Crystal, Space group, Case, Theory, Remark, Result, experimental value
ZrSSe, R3m, -, PBE+D3(BJ), -, formation energy per atom -1.34 eV per atom, -
(100) PtPdSi2 surface, "Pmn2_1, orthorhombic", film thickness 5.3 Å, r2SCAN, -, density of electronic states g(E) within roughly 0.4 eV on either side of the Fermi level 0.414 states/eV per atom, -
MoAlB MAB phase, Cmcm, "neutral Mo vacancy, 30-atom cell", PBE, -, density of electronic states g(E) within roughly 0.4 eV on either side of the Fermi level 0.291 states/eV per atom, -
Nb4C3, R3m, "(11-20) surface, 4.7 Å film", PBE, -, work function 3.76 eV, -
ordered Cd0.5Zn0.5S, "P3m1, trigonal", "Bi-for-S substitution (Bi_S) (next to 3 Cd and 1 Zn), substitution level 1/18", mBJ, doubtful, calculated largest spacing between adjacent energy levels near the Fermi level 1.190 eV, -
MnS, "R-3m, rhombohedral", -, WC, -, maximum local spin moment 4.081 Bohr magnetons, "MnS (α, Fm-3m): ordered moment 5 μB (for Mn, 4.2 K)"
CaSi2, -, "thin (11-20)-oriented layer, ca. 10 Å thick, outermost calcium exchanged for lanthanum", PBEsol, -, density of electronic states g(E) within roughly 0.2 eV on either side of the Fermi level 0.343 states/eV per atom, -
CoNiPt2, "I4/mmm, tetragonal", -, PBEsol, -, theoretical density 16.37 g cm⁻³; mean NN distance 2.613 Å; unit-cell parameter a 3.777 Å; cell parameter along the c axis 7.224 Å; avg. distance from Co to its 12 NNs 2.632 Å; avg. distance from Ni to its 12 NNs 2.632 Å, -
W2Mo2S5Se3, Cm, "sheet, 2 layers", HSE06@PBE, doubtful, conduction band minimum below the vacuum level 3.40 eV, -
ScTaFe, Fmmm, "(110) surface, 6.8 Å film", PBEsol, doubtful, work function 3.86 eV, -
HfSnSe4, "P2/m, monoclinic", "free-standing 2D crystal, 1-layer", LDA, "doubtful: the average over energy may be far from the value at the Fermi level itself, and can even change the other way", density of electronic states g(E) within roughly 0.2 eV on either side of the Fermi level 0.224 states/eV per atom, -
In9Al2GaN12, P31m, -, PET-OMat-S (machine-learned potential), -, shear modulus (VRH average) 61.43 GPa; modulus of elasticity (Hill average) 159.0 GPa; highest zone-center phonon frequency of the computed cell 692.3 1/cm; mixing energy relative to In3AlN4 and In3GaN4 in the P3m1 structure -1.302 meV/atom, -